Computed values

RPBE gives Mo diffusion along the coincidence interface of Rh(111) with Si-terminated 3C-SiC(111) (matched at 4:3 surface cells, rotated by 30°, SiC strained by 0.7% and 0.7%) (remark: the same calculation in r2SCAN missed its lab check; an idealized interface) a migration energy of the Mo–vacancy pair on Rh sites along [-101] of 2.04 eV and a migration energy of the Mo–vacancy pair on Rh sites along [1-21] of 2.04 eV.
DFT (r2SCAN) gives intergranular diffusion of Mo along the Σ5 (001) twist grain boundary of fcc Rh (remark: this method missed its lab check) a migration energy of the Mo–vacancy pair on Rh sites along [310] of 0.92 eV, a migration energy of the Mo–vacancy pair on Rh sites along [-130] of 0.95 eV, an energy barrier for Mo interstitial or interstitialcy migration along [310] of 0.86 eV and an energy barrier for Mo interstitial or interstitialcy migration along [-130] of 0.86 eV.